Simulation summary

(100) silicon substrate, originally bare with buckled dimers in a p(2×2) pattern, that has taken up 8.5 × 10¹⁴ H atoms cm⁻², recoil ejection of SiH2 from the surface, kick along the outward normal to the group SiH2 as a whole, which has 2 Si-Si bonds to the surface and whose Si lies 1.28 Å below the highest atom, 1.18 nm² cell at 0 K; r²SCAN (remark: on a coarse k-mesh that may miss the band edges); calculated band gap of the slab (before the kick): 1.77 eV